Computed values

DFT (LDA) gives MgY2S3 in I4/mmm a computed band gap of 0.0 eV.
HSEsol gives a Mg6SSe5(010) slab in C2/m (11.5 Å slab) an electron affinity χ of 3.5 eV.
revTPSS predicts that W2HfTiSi2Ge6 in C2 has an atomic volume of 15 Å3/atom.
hybrid DFT (HSE06) gives a vacancy-ordered double perovskite rubidium hafnium chloride(111) slab in Fm-3m (5.8 Å slab) a computed band gap of 5.7 eV.